Calculated properties

GGA-PBEsol predicts that Mg₂AgPd₂Sn (space group C2/m) has a mean separation ⟨d⟩ between silver and its 8 closest neighbors of 2.802 angstrom.